- tetragonal HfO$_2$ in P42/nmc with Y at 3.12% and Gd at 3.12% of the cation sites and O vacancies at 1.56% of the O sites for charge neutrality, zero stress, one Hf$_{30}$YGdO$_{63}$ special quasirandom structure (SQS): r2SCAN (remark: not checked against measurements; the tetragonal cell has distorted in this method) smallest pseudocubic lattice constant 5.082 angstrom, middle pseudocubic lattice parameter 5.105 angstrom, longest pseudocubic lattice constant 5.191 angstrom
- In-Ta co-doped Pbcn HfO$_2$ (12.5 cat.% In, 12.5 cat.% Ta), zero stress, one Hf$_{24}$In$_4$Ta$_4$O$_{64}$ special quasirandom structure (SQS): r2SCAN+rVV10 (remark: not checked against measurements) smallest pseudocubic lattice constant 4.880 angstrom, middle pseudocubic lattice parameter 5.202 angstrom, longest pseudocubic lattice constant 5.726 angstrom
- La+Ta co-substituted HfO$_2$ with the tetragonal P42/nmc structure (cation-site fractions: 6.25% La, 6.25% Ta), 0% biaxial strain relative to the polar phase's (001) plane, lowest-energy orientation for this phase, one Hf$_{28}$La$_2$Ta$_2$O$_{64}$ SQS cell: r2SCAN (remark: not checked against measurements; the tetragonal cell is distorted, and is tetragonal only on average) smallest pseudocubic lattice constant 5.070 angstrom, middle pseudocubic lattice parameter 5.121 angstrom, longest pseudocubic lattice constant 5.274 angstrom
- centrosymmetric orthorhombic (Pbcn) Hf$_{0.5}$Zr$_{0.5}$O$_2$ with Ce dopants on 6.25% of the metal sites, -2% biaxial strain relative to the polar phase's (001) plane, lowest-energy orientation for this phase, one Hf$_{15}$Zr$_{15}$Ce$_2$O$_{64}$ SQS cell: r2SCAN+rVV10 (remark: not checked against measurements) smallest pseudocubic lattice constant 4.965 angstrom, middle pseudocubic lattice parameter 5.165 angstrom, longest pseudocubic lattice constant 5.707 angstrom
- Sr-substituted m-phase Hf$_{0.5}$Zr$_{0.5}$O$_2$ (P21/c) with a Sr cation fraction of 3.12% and a compensating O-vacancy fraction of 1.56%, +1% biaxial strain relative to the polar phase's (001) plane, lowest-energy orientation for this phase, one Zr$_{16}$Hf$_{15}$SrO$_{63}$ SQS cell: LDA (remark: not checked against measurements) smallest pseudocubic lattice constant 5.053 angstrom, middle pseudocubic lattice parameter 5.197 angstrom, longest pseudocubic lattice constant 5.259 angstrom
- monoclinic P21/c ZrO$_2$ co-doped with Al (6.25%) and Ta (6.25%) on the cation sublattice, -2% biaxial strain relative to the polar phase's (001) plane, lowest-energy orientation for this phase, one Zr$_{28}$Al$_2$Ta$_2$O$_{64}$ SQS cell: PBEsol (remark: not checked against measurements) smallest pseudocubic lattice constant 4.912 angstrom, middle pseudocubic lattice parameter 5.152 angstrom, longest pseudocubic lattice constant 5.343 angstrom
- tetragonal (P42/nmc) ZrO2 with Sc on 6.25% of the cation sites and compensating vacancies on 1.56% of the O sites, stress-free, one quasi-random Zr30Sc2O63 cell: LDA (remark: not checked against measurements) smallest pseudocubic lattice constant 5.028 angstrom, middle pseudocubic lattice parameter 5.028 angstrom, longest pseudocubic lattice constant 5.090 angstrom
- monoclinic (P21/c) ZrO2 with Gd on 12.5% of the cation sites and compensating vacancies on 3.12% of the O sites, clamped to the polar phase's (001) plane at -2% biaxial strain, in its own lowest orientation, one quasi-random Zr28Gd4O62 cell: r2SCAN+rVV10 (remark: not checked against measurements) smallest pseudocubic lattice constant 5.008 angstrom, middle pseudocubic lattice parameter 5.187 angstrom, longest pseudocubic lattice constant 5.416 angstrom
- monoclinic P21/c phase of ZrO$_2$ with 6.25 cat.% La, a compensating O-vacancy site fraction of 1.56% and an uncompensated one of 1.56%, zero stress, one Zr$_{30}$La$_2$O$_{62}$ special quasirandom structure (SQS): r2SCAN (remark: not checked against measurements) smallest pseudocubic lattice constant 5.166 angstrom, middle pseudocubic lattice parameter 5.257 angstrom, longest pseudocubic lattice constant 5.342 angstrom
- polar orthorhombic (Pca21) Hf0.5Zr0.5O2 with Mg on 3.12% of the cation sites and compensating vacancies on 1.56% of the O sites, clamped to the polar phase's (001) plane at -1% biaxial strain, in its own lowest orientation, one quasi-random Zr16Hf15MgO63 cell: r2SCAN (remark: not checked against measurements) smallest pseudocubic lattice constant 4.999 angstrom, middle pseudocubic lattice parameter 5.120 angstrom, longest pseudocubic lattice constant 5.205 angstrom
- antipolar orthorhombic Pbca ZrO$_2$ with a titanium cation fraction of 6.25%, 0% biaxial strain relative to the polar phase's (001) plane, lowest-energy orientation for this phase, one Zr$_{30}$Ti$_2$O$_{64}$ SQS cell: r2SCAN+rVV10 (remark: not checked against measurements) smallest pseudocubic lattice constant 5.011 angstrom, middle pseudocubic lattice parameter 5.040 angstrom, longest pseudocubic lattice constant 5.264 angstrom
- Ce-doped monoclinic HfO$_2$ (P21/c) with 6.25% of cation sites substituted, +1% biaxial strain relative to the polar phase's (001) plane, lowest-energy orientation for this phase, one Hf$_{30}$Ce$_2$O$_{64}$ SQS cell: r2SCAN+rVV10 (remark: not checked against measurements) smallest pseudocubic lattice constant 5.097 angstrom, middle pseudocubic lattice parameter 5.227 angstrom, longest pseudocubic lattice constant 5.304 angstrom
- m-phase HfO$_2$ with P21/c symmetry, coherent with the (111) plane of the polar phase at +1% biaxial strain, in its own most stable orientation: LDA (remark: not checked against measurements) smallest pseudocubic lattice constant 4.862 angstrom, middle pseudocubic lattice parameter 5.013 angstrom, longest pseudocubic lattice constant 5.241 angstrom
- orthorhombic antipolar ZrO$_2$ (space group No. 61, Pbca) containing lead on 3.12% of its cation sites and charge-balancing oxygen vacancies on 1.56% of its O sites, zero stress, one Zr$_{31}$PbO$_{63}$ special quasirandom structure (SQS): LDA (remark: not checked against measurements) smallest pseudocubic lattice constant 4.980 angstrom, middle pseudocubic lattice parameter 5.051 angstrom, longest pseudocubic lattice constant 5.225 angstrom
- Ce-doped monoclinic Hf$_{0.25}$Zr$_{0.75}$O$_2$ (P21/c) with 3.12% of cation sites substituted, zero stress, one Zr$_{24}$Hf$_7$CeO$_{64}$ special quasirandom structure (SQS): r2SCAN smallest pseudocubic lattice constant 5.159 angstrom, middle pseudocubic lattice parameter 5.225 angstrom, longest pseudocubic lattice constant 5.334 angstrom
- tetragonal Hf$_{0.5}$Zr$_{0.5}$O$_2$ in P42/nmc with Gd at 12.5% and Ti at 6.25% of the cation sites and O vacancies at 3.12% of the O sites for charge neutrality, zero stress, one Hf$_{13}$Zr$_{13}$Gd$_4$Ti$_2$O$_{62}$ special quasirandom structure (SQS): PBEsol (remark: not checked against measurements; the tetragonal cell is distorted, and is tetragonal only on average) smallest pseudocubic lattice constant 5.096 angstrom, middle pseudocubic lattice parameter 5.114 angstrom, longest pseudocubic lattice constant 5.177 angstrom
- antipolar orthorhombic (Pbca) HfO2 with Sr on 6.25% of the cation sites and compensating vacancies on 3.12% of the O sites, with the dopants filling adjacent cation planes in turn, normal to the polar phase's b axis, unstrained Hf$_{30}$Sr$_2$O$_{62}$ supercell: r2SCAN+rVV10 (remark: not checked against measurements) smallest pseudocubic lattice constant 5.004 angstrom, middle pseudocubic lattice parameter 5.105 angstrom, longest pseudocubic lattice constant 5.255 angstrom
- t-Hf$_{0.5}$Zr$_{0.5}$O$_2$:Ba (P42/nmc) with 3.12% Ba on the cation sublattice and 1.56% charge-compensating V_O on the O sublattice, +3% biaxial strain relative to the polar phase's (001) plane, lowest-energy orientation for this phase, one Zr$_{16}$Hf$_{15}$BaO$_{63}$ SQS cell: LDA (remark: not checked against measurements; the tetragonal cell is distorted, and is tetragonal only on average) smallest pseudocubic lattice constant 5.006 angstrom, middle pseudocubic lattice parameter 5.149 angstrom, longest pseudocubic lattice constant 5.374 angstrom
- t-ZrO$_2$:La (P42/nmc) with 6.25% La on the cation sublattice and 1.56% charge-compensating V_O on the O sublattice, +1% biaxial strain relative to the polar phase's (111) plane, lowest-energy orientation for this phase, one Zr$_{30}$La$_2$O$_{63}$ SQS cell: r2SCAN (remark: not checked against measurements; the tetragonal cell is distorted, and is tetragonal only on average) smallest pseudocubic lattice constant 5.147 angstrom, middle pseudocubic lattice parameter 5.160 angstrom, longest pseudocubic lattice constant 5.278 angstrom
- oxygen-deficient m-Hf$_{0.5}$Zr$_{0.5}$O$_2$, S.G. P21/c, 1.56% of the oxygen sublattice vacant without charge compensation, zero stress, one Hf$_{16}$Zr$_{16}$O$_{63}$ special quasirandom structure (SQS): PBEsol (remark: not checked against measurements) smallest pseudocubic lattice constant 5.110 angstrom, middle pseudocubic lattice parameter 5.197 angstrom, longest pseudocubic lattice constant 5.272 angstrom
- monoclinic (P21/c) ZrO2 with La on 3.12% of the cation sites and Nb on 3.12% of the cation sites, stress-free, one quasi-random Zr30LaNbO64 cell: r2SCAN+rVV10 (remark: not checked against measurements) smallest pseudocubic lattice constant 5.140 angstrom, middle pseudocubic lattice parameter 5.247 angstrom, longest pseudocubic lattice constant 5.287 angstrom
- monoclinic (P21/c) HfO2 with Sc on 6.25% of the cation sites and compensating vacancies on 1.56% of the O sites, clamped to the polar phase's (111) plane at -3% biaxial strain, in its own lowest orientation, one quasi-random Hf30Sc2O63 cell: r2SCAN+rVV10 (remark: not checked against measurements; the monoclinic phase is strongly distorted) smallest pseudocubic lattice constant 5.012 angstrom, middle pseudocubic lattice parameter 5.134 angstrom, longest pseudocubic lattice constant 5.299 angstrom
- monoclinic (P21/c) Hf0.5Zr0.5O2 with La on 6.25% of the cation sites and compensating vacancies on 1.56% of the O sites, clamped to the polar phase's (111) plane at 0% biaxial strain, in its own lowest orientation, one quasi-random Hf15Zr15La2O63 cell: r2SCAN (remark: not checked against measurements; the monoclinic phase is strongly distorted) smallest pseudocubic lattice constant 4.963 angstrom, middle pseudocubic lattice parameter 5.116 angstrom, longest pseudocubic lattice constant 5.310 angstrom
- orthorhombic antipolar HfO$_2$ (space group No. 61, Pbca) containing strontium on 3.12% of its cation sites and charge-balancing oxygen vacancies on 1.56% of its O sites, +2% biaxial strain relative to the polar phase's (111) plane, lowest-energy orientation for this phase, one Hf$_{31}$SrO$_{63}$ SQS cell: PBEsol (remark: not checked against measurements) smallest pseudocubic lattice constant 5.060 angstrom, middle pseudocubic lattice parameter 5.106 angstrom, longest pseudocubic lattice constant 5.278 angstrom
- Pca2₁ ZrO$_2$ with 6.25% Gd on cation sites, compensated by vacancies on 1.56% of O sites, +3% biaxial strain relative to the polar phase's (001) plane, lowest-energy orientation for this phase, one Zr$_{30}$Gd$_2$O$_{63}$ SQS cell: r2SCAN (remark: not checked against measurements) smallest pseudocubic lattice constant 5.011 angstrom, middle pseudocubic lattice parameter 5.252 angstrom, longest pseudocubic lattice constant 5.451 angstrom
- antipolar orthorhombic (Pbca) Hf0.5Zr0.5O2 with Ge on 9.38% of the cation sites, stress-free, one quasi-random Zr15Hf14Ge3O64 cell: r2SCAN (remark: not checked against measurements) smallest pseudocubic lattice constant 5.006 angstrom, middle pseudocubic lattice parameter 5.071 angstrom, longest pseudocubic lattice constant 5.217 angstrom
- Fe-substituted m-phase ZrO$_2$ (P21/c) with a Fe cation fraction of 6.25% and a compensating O-vacancy fraction of 1.56%, zero stress, one Zr$_{30}$Fe$_2$O$_{63}$ special quasirandom structure (SQS): HSE06 (remark: not checked against measurements) smallest pseudocubic lattice constant 5.148 angstrom, middle pseudocubic lattice parameter 5.174 angstrom, longest pseudocubic lattice constant 5.319 angstrom
- monoclinic P21/c ZrO$_2$ co-doped with Sc (6.25%) and Nb (6.25%) on the cation sublattice, zero stress, one Zr$_{28}$Sc$_2$Nb$_2$O$_{64}$ special quasirandom structure (SQS): r2SCAN (remark: not checked against measurements) smallest pseudocubic lattice constant 5.136 angstrom, middle pseudocubic lattice parameter 5.209 angstrom, longest pseudocubic lattice constant 5.317 angstrom
- Si-doped monoclinic ZrO$_2$ (P21/c) with 3.12% of cation sites substituted, zero stress, one Zr$_{31}$SiO$_{64}$ special quasirandom structure (SQS): r2SCAN+rVV10 (remark: not checked against measurements) smallest pseudocubic lattice constant 5.129 angstrom, middle pseudocubic lattice parameter 5.184 angstrom, longest pseudocubic lattice constant 5.338 angstrom
- Hf$_{0.5}$Zr$_{0.5}$O$_2$ in the tetragonal P42/nmc phase, +1% biaxial strain relative to the polar phase's (101) plane, lowest-energy orientation for this phase, one Hf$_{16}$Zr$_{16}$O$_{64}$ SQS cell: r2SCAN+rVV10 (remark: not checked against measurements) smallest pseudocubic lattice constant 5.066 angstrom, middle pseudocubic lattice parameter 5.090 angstrom, longest pseudocubic lattice constant 5.202 angstrom
- t-Hf$_{0.5}$Zr$_{0.5}$O$_2$:Ca (P42/nmc) with 3.12% Ca on the cation sublattice and 1.56% charge-compensating V_O on the O sublattice, -1% biaxial strain relative to the polar phase's (111) plane, lowest-energy orientation for this phase, one Zr$_{16}$Hf$_{15}$CaO$_{63}$ SQS cell: PBEsol (remark: not checked against measurements; the tetragonal cell is distorted, and is tetragonal only on average) smallest pseudocubic lattice constant 5.087 angstrom, middle pseudocubic lattice parameter 5.097 angstrom, longest pseudocubic lattice constant 5.144 angstrom
- Al-doped Pbcn HfO$_2$ (12.5 cat.% Al) with compensating O vacancies on 3.12% of O sites, zero stress, one Hf$_{28}$Al$_4$O$_{62}$ special quasirandom structure (SQS): r2SCAN+rVV10 (remark: not checked against measurements) smallest pseudocubic lattice constant 4.878 angstrom, middle pseudocubic lattice parameter 5.158 angstrom, longest pseudocubic lattice constant 5.611 angstrom